{"compound": "MgO", "system": "Fe-for-Mg substitution, spin-polarized, total moment 4 μB at charge state 0 and 3 μB at charge state -1", "method": "r2SCAN", "remark": "from an extrapolated curve; such barriers missed their lab check, and real ones can be far lower", "classical thermal barrier for electron capture from the 1D configuration-coordinate model, starting charge state 0 [eV]": 0.06, "Marcus electron-capture barrier, q = 0 [eV]": 0.06}
{"compound": "ZnO", "system": "Re-for-Zn substitution, spin-polarized, total moment 2 μB at charge state +3 and 3 μB at charge state +2", "method": "DD-r²SCAN", "remark": "such barriers missed their lab check, and real ones can be far lower", "Eb,p (classical, CC diagram, q = +2 before capture) [eV]": 0.21}
{"compound": "anatase TiO2", "space_group": "I4_1/amd, No. 141", "system": "Mg-for-Ti substitution, spin-polarized, total moment 1 μB at charge state +1 and 0 μB at charge state 0", "method": "DD-r²SCAN", "remark": "the same atoms are lower as another defect; such barriers missed their lab check, and real ones can be far lower", "classical thermal barrier for electron capture from the 1D configuration-coordinate model, starting charge state +1 [eV]": 0.35}
{"compound": "monoclinic ZrO2", "space_group": "P21/c", "system": "interstitial C, net spin 1 μB at charge -1 and 0 μB at charge -2, in a metastable form at charge -2", "method": "HSE06", "remark": "one charge is never the lowest (negative U); the host also self-traps holes; such barriers missed their lab check, and real ones can be far lower", "Eb,p (classical, CC diagram, q = -2 before capture) [eV]": 1.78, "Marcus hole-capture barrier, q = -2 [eV]": 1.35}
{"compound": "HfSiO4", "space_group": "I41/amd", "system": "Cu on Hf's site, net spin 4 μB at charge +1 and 3 μB at charge 0", "method": "HISS", "remark": "the same atoms are lower as another defect; the spin is unsure; a lower electronic state was found; a real capture probably passes through an excited state; such barriers missed their lab check, and real ones can be far lower", "Eb,p (classical, CC diagram, q = 0 before capture) [eV]": 0.02, "Marcus hole-capture barrier, q = 0 [eV]": 0.02}
{"compound": "α-Al2O3", "system": "Te-for-O substitution, overall spin moment 1 μB when the defect charge is +3, 0 μB when it is +2, metastable arrangement when it is +2", "method": "DD-r²SCAN", "remark": "one charge is never the lowest (negative U); from an extrapolated curve; such barriers missed their lab check, and real ones can be far lower", "Eb,p (classical, CC diagram, q = +2 before capture) [eV]": 1.73}
{"compound": "ferroelectric orthorhombic HfO2", "system": "W-for-Hf substitution, spin-polarized, total moment 1 μB at charge state +1 and 2 μB at charge state 0", "method": "HSE06", "remark": "such barriers missed their lab check, and real ones can be far lower", "classical thermal barrier for electron capture from the 1D configuration-coordinate model, starting charge state +1 [eV]": 0.80, "Marcus electron-capture barrier, q = +1 [eV]": 0.76, "Marcus hole-capture barrier, q = 0 [eV]": 1.62}
{"compound": "GaN", "system": "complex of a N-site vacancy and an As-for-N substitution, overall spin moment 0 μB when the defect charge is +3, 1 μB when it is +2, metastable arrangement when it is +2", "method": "HISS", "remark": "one charge is never the lowest (negative U); such barriers missed their lab check, and real ones can be far lower", "classical thermal barrier for electron capture from the 1D configuration-coordinate model, starting charge state +3 [eV]": 1.48, "Marcus electron-capture barrier, q = +3 [eV]": 1.21, "Eb,p (classical, CC diagram, q = +2 before capture) [eV]": 0.00, "Marcus hole-capture barrier, q = +2 [eV]": 0.00}
{"compound": "GaAs", "system": "complex of an As-site vacancy and a B-for-Ga substitution, overall spin moment 0 μB when the defect charge is +1, 1 μB when it is 0, metastable arrangement when it is 0", "method": "HSE06", "remark": "from an extrapolated curve; such barriers missed their lab check, and real ones can be far lower", "Eb,p (classical, CC diagram, q = 0 before capture) [eV]": 0.76}
{"compound": "hexagonal La2O3", "space_group": "P-3m1, No. 164", "system": "Sb-for-La substitution, overall spin moment 0 μB when the defect charge is +2, 1 μB when it is +1, metastable arrangement when it is +1", "method": "r2SCAN", "remark": "one charge is never the lowest (negative U); one vibration describes it poorly; the host also self-traps holes; from an extrapolated curve; such barriers missed their lab check, and real ones can be far lower", "Eb,p (classical, CC diagram, q = +1 before capture) [eV]": 0.03, "Marcus hole-capture barrier, q = +1 [eV]": 0.05}
{"compound": "beta-Ga2O3", "space_group": "C2/m", "system": "Zr on Ga's site next to a vacancy of Ga, on the Ga site with 4 O neighbours at a mean 1.84 Å and the Ga site with 4 O neighbours at a mean 1.84 Å, net spin 1 μB at charge +1 and 2 μB at charge 0, in a metastable form at charge +1", "method": "HSE06", "remark": "it has rearranged away from the named sites; one charge is never the lowest (negative U); may be a broken-symmetry spin state; the carrier's state changes on the way, so the curve is extrapolated; its two charges lie on unlike sites; from an extrapolated curve; such barriers missed their lab check, and real ones can be far lower", "classical thermal barrier for electron capture from the 1D configuration-coordinate model, starting charge state +1 [eV]": 0.86, "Marcus electron-capture barrier, q = +1 [eV]": 1.26}
{"compound": "diamond-cubic Ge", "space_group": "Fd-3m", "system": "P on Ge's site next to P on Ge's site, net spin 1 μB at charge +1 and 0 μB at charge 0", "method": "r2SCAN", "remark": "the pair isn't bound at some charges; from an extrapolated curve; such barriers missed their lab check, and real ones can be far lower", "classical thermal barrier for electron capture from the 1D configuration-coordinate model, starting charge state +1 [eV]": 0.06, "Eb,p (classical, CC diagram, q = 0 before capture) [eV]": 0.01}